DFT results

With r2SCAN, we obtain for Sn₄IrNa (space group I4/mcm) an enthalpy of formation of -0.18 eV atom⁻¹.
Calculations on Cu2ZnB2Se5 (space group C2) with HSE06 yield an enthalpy of formation of -0.33 eV atom⁻¹.
Calculations on copper(I) thiocyanate (space group P6₃mc) with r2SCAN+rVV10 yield an enthalpy of formation of 0.14 eV atom⁻¹.
With r2SCAN, we obtain for half-Heusler BiRhZr an enthalpy of formation of -0.84 eV atom⁻¹.
Calculations on lanthanum tantalate (space group Pbcm) with r2SCAN+rVV10 yield an enthalpy of formation of -3.55 eV atom⁻¹.
Calculations on HgAg₂TeI₂ (space group Imm2) (spin-paired calculation) with HSE06+D3 yield an enthalpy of formation of -0.21 eV atom⁻¹.
With r2SCAN, we obtain for SrAg₂SiSe₄ (space group I222) an enthalpy of formation of -0.88 eV atom⁻¹.
With r2SCAN+rVV10, we obtain for Na₂B₂O₅ (space group C2) an enthalpy of formation of -2.10 eV atom⁻¹.
Calculations on potassium tetraiodopalladate (space group P4/mmm) with r2SCAN+rVV10 yield an enthalpy of formation of -1.05 eV atom⁻¹.
Calculations on GeBrF (space group Pnma) with rev-vdW-DF2 yield an enthalpy of formation of -1.30 eV atom⁻¹.
Calculations on Sc₂YLuO₆ (space group Pmc2₁) with r2SCAN yield an enthalpy of formation of -3.83 eV atom⁻¹.
With r2SCAN, we obtain for ScZr3In2N2 (space group P3m1) an enthalpy of formation of -1.27 eV atom⁻¹.
With r2SCAN+rVV10, we obtain for matlockite (PbClF) (space group P4/nmm) an enthalpy of formation of -2.09 eV atom⁻¹. In the lab, it shows a formation enthalpy of -534.7 kJ/mol (298 K).
With r2SCAN, we obtain for HfTa8 (space group I4/mmm) an enthalpy of formation of 0.05 eV atom⁻¹.
With r2SCAN, we obtain for Cu₂BaKSb₂ (space group P-3m1) an enthalpy of formation of -0.57 eV atom⁻¹.
Calculations on brownmillerite-type dicalcium aluminate with r2SCAN yield an enthalpy of formation of -3.31 eV atom⁻¹. Measurements on Ca2Al2O5 (phase not stated) find a formation enthalpy of -3.39 eV/atom (298 K).
With r2SCAN, we obtain for Zr₂RhN₂ (space group I4/mmm) an enthalpy of formation of -1.64 eV atom⁻¹.
With r2SCAN, we obtain for Dy₄Ge₃S₁₂ (space group R3c) an enthalpy of formation of -1.44 eV atom⁻¹.
With r2SCAN+rVV10, we obtain for Zn₃SbBr₃ (space group R3m) an enthalpy of formation of -0.54 eV atom⁻¹.
Calculations on Hg₃Zr (space group Pm-3m) with r2SCAN+rVV10 yield an enthalpy of formation of -0.17 eV atom⁻¹.
With r2SCAN, we obtain for LuNa₃F₆ (space group P2₁/c) an enthalpy of formation of -3.51 eV atom⁻¹.
With vdW-DF-cx, we obtain for 3R-zirconium dichloride an enthalpy of formation of -1.89 eV atom⁻¹. Experiment gives ZrCl2 (phase not stated) a formation enthalpy of -502 kJ/mol (298.15 K).
With r2SCAN, we obtain for AuPtKO₄ (space group Pnma) an enthalpy of formation of -0.76 eV atom⁻¹.
With r2SCAN, we obtain for In₂GeAs₂ (space group Imm2) an enthalpy of formation of -0.26 eV atom⁻¹.